We ran RPBE ΔSCF on r2SCAN+rVV10 geometries on a surface Co atom (bonded to 9 Co, and to Cl of the adsorbate; 0.1 Å above the adsorbate-free surface's top heavy atom; one of 6 alike) beside reacted AlCl3 (split into AlCl (on Co) and 2 × Cl (on Co)) on adsorbate-free Co (0001) facet (adsorption density 1.19 nm⁻²) (remark: its lab check passed, but had no case like this; its calibration, in a metal, may not carry over; other products may be lower; about the mean of a spin-split line) and found that its Co 2p3/2 core-electron binding energy (CEBE) from EF on a scale anchored to one measured line is 778.12 eV.